First-principles data

Compound, Symmetry, Case, Theory, Remark, Result
ClLiSeZn, #160, -, GGA-PBEsol, -, mean atomic volume 21.9 Å³/atom
GeNiY, #194, -, LDA, doubtful: it includes the strain energy of another functional's geometry, formation enthalpy -0.83 eV per atom
CoIn2Cu, P4/mmm, -, GGA-PBEsol, not the ground state; without LO-TO splitting, highest-frequency Γ mode without LO–TO splitting 182 cm⁻¹
BC8 elemental silicon, -, under biaxial strain of +0.5% in the (110) plane, PET-OMat-S (machine-learned potential), -, total energy per atom referenced to zero strain 0.492 meV atom⁻¹; direction-averaged in-plane stress σip (positive for tension) 0.868 GPa